Al3Ti (space group I4/mmm), interstitial Ti, D022 structure by RPBE (remark: the same calculation in r2SCAN missed its lab check on diffusion in compounds; its lowest form is Ti on Al's site plus Al interstitial) -> E_m (∥ c) from the lowest metastable minimum on the path 1.77 eV, energy of the saddle point for c-axis diffusion above the unreconstructed defect configuration 0.78 eV
Re2C (space group No. 194), r2SCAN lattice parameters and atomic positions by r2SCAN + Boltzmann transport with a constant mean free path (remark: not checked against measurements) -> [ρ(B) − ρ(0)]/ρ(0) (orbital, B ⊥ J, mean of three axes, Bλ = 100 T nm) 0.12 %, [ρ(B) − ρ(0)]/ρ(0) (orbital, B ⊥ J, mean of three axes, Bλ = 1000 T nm) 7.7 %, orbital Δρ_∥/ρ_0 averaged over three axes at Bℓ = 100 T·nm 0.038 %, orbital Δρ_∥/ρ_0 averaged over three axes at Bℓ = 1000 T·nm 2.5 %